Computed values

cubic BN in F-43m, (110)-oriented surface, 16.6 Å film
functional: DFT (PBE)
average distance from each atom to its closest neighbor: 1.545 angstrom
vertical distance between the film's topmost and bottommost nuclei: 15.38 angstrom
smallest interatomic separation: 1.460 angstrom

eta-Sn4Au in Ccce, (010)-oriented surface, 11.8 Å film
functional: DFT (PBEsol)
average distance from each atom to its closest neighbor: 2.834 angstrom
vertical distance between the film's topmost and bottommost nuclei: 8.746 angstrom
smallest interatomic separation: 2.795 angstrom

CdSiSeTe2 in R3m, sheet, 2 layers
functional: rev-vdW-DF2
average distance from each atom to its closest neighbor: 2.782 angstrom
distance between the outermost atomic planes: 17.14 angstrom
average layer-to-layer distance: 10.27 angstrom

orthorhombic Mo5Nb in Cmmm, (010)-oriented surface, 6.7 Å film
functional: DFT (PBEsol)
average distance from each atom to its closest neighbor: 2.668 angstrom
vertical distance between the film's topmost and bottommost nuclei: 4.644 angstrom
smallest interatomic separation: 2.630 angstrom

MnCoAl2 in P4/mmm, (110) surface, 5.9 Å film
functional: DFT (PBEsol)
average distance from each atom to its closest neighbor: 2.437 angstrom
vertical distance between the film's topmost and bottommost nuclei: 4.166 angstrom
smallest interatomic separation: 2.380 angstrom

KLaTi2O6 in I-42m, (100) surface, 10.9 Å film
functional: DFT (PBEsol)
average distance from each atom to its closest neighbor: 1.988 angstrom
vertical distance between the film's topmost and bottommost nuclei: 10.24 angstrom
smallest interatomic separation: 1.767 angstrom

monoclinic Ge2Sb2Te5 in Cm, (010)-oriented surface, 12.0 Å film
functional: r2SCAN meta-GGA
average distance from each atom to its closest neighbor: 2.770 angstrom
vertical distance between the film's topmost and bottommost nuclei: 9.665 angstrom
smallest interatomic separation: 2.719 angstrom

tetragonal WVTaSi6 in I4mm, (110)-oriented surface, 4.5 Å film
functional: DFT (PBEsol)
average distance from each atom to its closest neighbor: 2.495 angstrom
vertical distance between the film's topmost and bottommost nuclei: 2.562 angstrom
smallest interatomic separation: 2.424 angstrom

monoclinic SnGeSeTe in Cm, (010)-oriented surface, 4.2 Å film
functional: DFT (PBEsol)
average distance from each atom to its closest neighbor: 2.689 angstrom
vertical distance between the film's topmost and bottommost nuclei: 2.318 angstrom
smallest interatomic separation: 2.552 angstrom

cubic Sn2CoMn in Fm-3m, (110)-oriented surface, 8.9 Å film
functional: DFT (PBEsol)
remark: not the ground state
average distance from each atom to its closest neighbor: 2.656 angstrom
vertical distance between the film's topmost and bottommost nuclei: 7.332 angstrom
smallest interatomic separation: 2.515 angstrom

orthorhombic FeB4, (010)-oriented surface, 10.5 Å film
functional: DFT (PBEsol)
remark: doubtful
average distance from each atom to its closest neighbor: 1.740 angstrom
vertical distance between the film's topmost and bottommost nuclei: 9.943 angstrom
smallest interatomic separation: 1.631 angstrom

orthorhombic MnAs in Pnma, (100)-oriented surface, 10.8 Å film
functional: DFT (PBEsol)
average distance from each atom to its closest neighbor: 2.385 angstrom
vertical distance between the film's topmost and bottommost nuclei: 10.73 angstrom
smallest interatomic separation: 2.343 angstrom

ilmenite-type LiAsO3, (11-20)-oriented surface, 4.8 Å film
functional: DFT-LDA
average distance from each atom to its closest neighbor: 1.759 angstrom
vertical distance between the film's topmost and bottommost nuclei: 4.998 angstrom
smallest interatomic separation: 1.655 angstrom

monoclinic MgAuCa6 in C2/m, (100)-oriented surface, 5.9 Å film
functional: DFT (PBE)
average distance from each atom to its closest neighbor: 3.145 angstrom
vertical distance between the film's topmost and bottommost nuclei: 4.770 angstrom
smallest interatomic separation: 3.007 angstrom

MnSnGe in P4/nmm, (100) surface, 10.8 Å film
functional: DFT (PBE)
remark: not the ground state
average distance from each atom to its closest neighbor: 2.580 angstrom
vertical distance between the film's topmost and bottommost nuclei: 9.223 angstrom
smallest interatomic separation: 2.449 angstrom

hexagonal WHfN2 in P-6m2, (11-20)-oriented surface, 5.8 Å film
functional: DFT (PBEsol)
average distance from each atom to its closest neighbor: 2.081 angstrom
vertical distance between the film's topmost and bottommost nuclei: 4.489 angstrom
smallest interatomic separation: 1.998 angstrom

rhombohedral GaBN2 in R3m, (11-20)-oriented surface, 4.3 Å film
functional: DFT (PBEsol)
average distance from each atom to its closest neighbor: 1.587 angstrom
vertical distance between the film's topmost and bottommost nuclei: 3.218 angstrom
smallest interatomic separation: 1.447 angstrom

ScInO3 in R3c, (11-20) surface, 5.4 Å film
functional: r2SCAN meta-GGA
average distance from each atom to its closest neighbor: 2.038 angstrom
vertical distance between the film's topmost and bottommost nuclei: 4.571 angstrom
smallest interatomic separation: 1.915 angstrom

TiZrO4 in P-421m, (100) surface, 4.8 Å film
functional: DFT (PBE)
average distance from each atom to its closest neighbor: 1.872 angstrom
vertical distance between the film's topmost and bottommost nuclei: 4.330 angstrom
smallest interatomic separation: 1.821 angstrom

alpha-VSr2O4 in I4/mmm, (001)-oriented surface, 6.3 Å film
functional: r2SCAN meta-GGA
average distance from each atom to its closest neighbor: 2.133 angstrom
vertical distance between the film's topmost and bottommost nuclei: 3.956 angstrom
smallest interatomic separation: 1.897 angstrom

trigonal PtS2 in P-3m1, sheet, 2 layers
functional: PBE+D3(BJ)
average distance from each atom to its closest neighbor: 2.388 angstrom
distance between the outermost atomic planes: 7.252 angstrom
average layer-to-layer distance: 4.791 angstrom

BiSb3TeSe5, sheet
functional: DFT (PBEsol)
average distance from each atom to its closest neighbor: 2.822 angstrom
distance between the outermost atomic planes: 7.150 angstrom
cell parameter a: 4.061 angstrom
b: 7.043 angstrom
average distance between Te and its 3 nearest neighbours: 3.089 angstrom
average distance between Se and its 3 nearest neighbours: 2.846 angstrom

GaAlNAs in R3m, (11-20) surface, 5.4 Å film
functional: DFT (PBE)
average distance from each atom to its closest neighbor: 2.020 angstrom
vertical distance between the film's topmost and bottommost nuclei: 4.581 angstrom
smallest interatomic separation: 1.816 angstrom

orthorhombic Ta2O5 in Pmmn, (010)-oriented surface, 19.5 Å film
functional: DFT (PBEsol)
average distance from each atom to its closest neighbor: 1.932 angstrom
vertical distance between the film's topmost and bottommost nuclei: 17.52 angstrom
smallest interatomic separation: 1.880 angstrom